Calculated properties

Formula & Case & Method & Remark & Result \\
\hline
4H-SiC & (Be_Si–Ti_Si) defect complex, on a hexagonal Si lattice site and a quasi-cubic Si lattice site, respectively, total spin moment 2 μB in the 0 charge state and 1 μB in the -1 charge state & DD-r²SCAN & the spin is unsure & offset ΔQ of the potential energy curve minima for charge states 0 and -1 1.01 amu^½ Å; maximum atomic displacement between charge states 0 and -1 0.21 Å \\
baddeleyite-type HfO2 & (Sc_Hf–V_O) defect complex, at the O site with 4 Hf neighbors (average distance 2.20 Å), spin moment 0 μB in the -1 charge state and 1 μB in the -2 charge state & HSE & the pair isn't bound at some charges & offset ΔQ of the potential energy curve minima for charge states -1 and -2 2.12 amu^½ Å; maximum atomic displacement between charge states -1 and -2 0.09 Å \\
beta-Si3N4 & (Mg_Si–Si_N) defect complex, 3-fold Si-coordinated N site, mean distance 1.74 Å, total magnetic moment 0 μB for q = -1 and 1 μB for q = -2, metastable configuration for q = -1 & HSE & - & offset ΔQ of the potential energy curve minima for charge states -1 and -2 3.26 amu^½ Å; maximum atomic displacement between charge states -1 and -2 0.49 Å \\